Formula & Case & Method & Remark & Initial-state O 1s binding energy relative to the average for oxygen in the defect-free film [eV] & ΔE_B(O 1s, initial state) with respect to the same site in the defect-free cell [eV] \\
\hline
reduced-density amorphous InGaZnO₄ (ρ = 5.24 g cm⁻³) & O atom (bonded to 2 Ga and 1 Zn; 3.83 Å from the defect) at interstitial H (charge -1; as H on metal; nearest metals Zn at 1.6 Å, Zn at 1.8 Å, Zn at 3.3 Å, Ga at 3.4 Å and Ga at 3.7 Å) & r²SCAN & not checked against measurements; a learned potential made the glass; usually not the lowest form at this charge; without the cell's charged background, about 0.2 eV higher per unit of positive charge; with the core hole its sign may differ & 0.22 & 0.09 \\